We ran hybrid DFT (HSE06) on a neutral Ga-site vacancy in tetragonal MnPd2Ga (space group P4/mmm, No. 123) (vs. pure elements, 32 atoms/cell) (remark: doubtful: it includes the strain energy of another functional's geometry) and found that its formation energy is 1.20 eV.

We ran HISS on orthorhombic TbSeO3Cl (space group Pnma, No. 62) and found that its calculated band gap is 6.64 eV.

We ran DFT (r2SCAN) on rhombohedral Na2LiTlCl6 (space group R3, No. 146) and found that its lattice constant a is 6.667 Å and its lattice constant c is 20.02 Å.

We ran hybrid DFT (HSE06) on the rhombohedral AlBiS2(11-20) surface (space group R-3m, No. 166) (film thickness 5.2 Å) and found that its calculated smallest direct gap is 0.146 eV.

We ran MACE-MPA-0 (machine-learned potential) on a neutral Mg-site vacancy (site 2 of 3) in monoclinic Mg3Cd3S2Se4 (space group Cm, No. 8) (vs. pure elements, 36 atoms/cell) and found that its formation energy is 3.59 eV.

We ran hybrid DFT (HSE06) on the orthorhombic Mg3Pd3Ga2(001) surface (space group Cmcm, No. 63) (film thickness 19.6 Å) and found that its work function is 4.33 eV.

When Cu substituting for Ca in Ca2Ga2O5 (space group Ima2) (1 in 8) is calculated with r²SCAN+D3(BJ), the net spin moment of the cell is 1 μB and the largest spin moment on one atom is 0.663 μB.

We ran hybrid DFT (HSE06) on In at the Ga position in hexagonal Ti6Ga2P (space group P-62m, No. 189) (sublattice concentration 1/6) and found that its substitution energy is 1.17 eV.

We ran AM05 on a neutral C interstitial in LaZrN2 (space group R-3m) (28-atom cell, from the pure elements) (remark: doubtful: it includes the strain energy of another functional's geometry) and found that its formation energy is 3.37 eV.

We ran SevenNet-l3i5 (machine-learned potential) on rhombohedral KIrS2 (space group R3m, No. 160) and found that its formation energy is -0.65 eV per atom.

When the orthorhombic Sc2Pt2Ga(100) surface (space group Immm, No. 71) (film thickness 4.2 Å) is calculated with hybrid DFT (HSE06), the density of states within about 0.2 eV of the Fermi level is 0.533 states/eV per atom.

When S at the O position (site 4 of 6) in monoclinic Ca2LaRuO6 (space group Pc, No. 7) (sublattice concentration 1/24) is calculated with r²SCAN+D3(BJ) (remark: not the ground state), the calculated widest gap near the Fermi level is 1.045 eV and the calculated gap between filled and empty levels is 1.045 eV.

We ran DFT (r2SCAN) on a neutral As vacancy (site 5 of 8) in Ga3Al5As8 (space group Pm) (64-atom cell) and found that its calculated widest gap near the Fermi level is 0.942 eV and its calculated gap between filled and empty levels is 0.000 eV.

We ran r²SCAN+rVV10 on tetragonal Cr3Al4 (space group I4/mmm, No. 139) and found that its density of states within about 0.4 eV of the Fermi level is 0.397 states/eV per atom, its spin polarisation near the Fermi level is -17.49 % and its largest spin moment on one atom is 2.259 μB.

When tetragonal LaRhGa4Si2 (space group P4/mmm, No. 123) is calculated with DFT-PBEsol, the volume is 17.9 Å³ per atom.

We ran revTPSS on a sheet of Sc2As2STe5 (remark: doubtful) and found that its electron affinity is 4.56 eV.

When tetragonal Zr2TaGe2 (space group P4/mbm, No. 127) is calculated with DFT-PBEsol, the formation energy is -0.80 eV per atom.

We ran DFT-PBEsol on the monoclinic calcium pyroniobate(110) surface (space group C2/m, No. 12) (film thickness 5.5 Å) and found that its electron affinity is 2.97 eV.

When orthorhombic PtPdAl (space group Pnma, No. 62) is calculated with DFT-PBEsol, the density of states within about 0.4 eV of the Fermi level is 0.340 states/eV per atom.

When CaZnTeO5 (space group C2/c) is calculated with MACE-MPA-0 (machine-learned potential), the formation energy is -1.88 eV per atom.

When the (010) surface of Y2PdAuAl4 (space group Amm2) (4.3 Å film) is calculated with hybrid DFT (HSE06), the calculated band gap is 0.00 eV.

When I substituting for Se in skippenite (Bi2Se2Te) (space group R-3m) (1 in 14) is calculated with r²SCAN+rVV10 (remark: doubtful), the substitution energy is 0.21 eV.

We ran hybrid DFT (HSE06) on tetragonal SrPb3Ba2B2N6 (space group I4mm, No. 107) (remark: doubtful: it includes the strain energy of another functional's geometry) and found that its energy of mixing from Sr2BaBN3 and Pb2BaBN3 in the P4/mmm structure is -38.65 meV/atom.

When the rhombohedral La2PtSe(11-20) surface (space group R-3m, No. 166) (film thickness 12.4 Å) is calculated with DFT (r2SCAN), the density of states within about 0.2 eV of the Fermi level is 0.556 states/eV per atom.

We ran SevenNet-l3i5 (machine-learned potential) on Al at the In position in cubic HfFeRhIn (space group F-43m, No. 216) (sublattice concentration 1/8) and found that its substitution energy is -0.97 eV.

When Sn substituting for Bi (site 1 of 2) in Bi3InTe6 (space group Cmc21) (1 in 12) is calculated with DFT-PBEsol, the calculated gap between filled and empty levels is 0.000 eV.

When Lu at the Y position in orthorhombic Y2Co3ZnGe4 (space group C222, No. 21) (sublattice concentration 1/6) is calculated with AM05 (remark: doubtful), the net spin moment of the cell is 1.928 μB.

When the monoclinic Mg13Mn(110) surface (space group C2/m, No. 12) (film thickness 14.2 Å) is calculated with PET-OMat-S (machine-learned potential) (remark: not the ground state), the surface energy is 0.60 J/m².

When Cl at the Se position (site 2 of 5) in rhombohedral Zn7Se5Te2 (space group R3m, No. 160) (sublattice concentration 1/15) is calculated with DFT (LDA) (remark: doubtful: it includes the strain energy of another functional's geometry), the substitution energy is 0.89 eV.

When As at the Si position (site 1 of 4) in tetragonal MnFe3Si8 (space group P4/mmm, No. 123) (12.5% As substitution) is calculated with MVS, the density of states within about 0.4 eV of the Fermi level is 0.393 states/eV per atom, the spin polarisation near the Fermi level is 31.74 %, the net spin moment of the cell is 1.007 μB and the largest spin moment on one atom is 0.665 μB.

When orthorhombic Ti3Fe5RuSi3 (space group Imm2, No. 44) is calculated with DFT (r2SCAN), the formation energy is -0.58 eV per atom.

When the trigonal In6N3PAs2(10-10) surface (space group P31m, No. 157) (film thickness 5.8 Å) is calculated with N12, the electron affinity is 4.28 eV.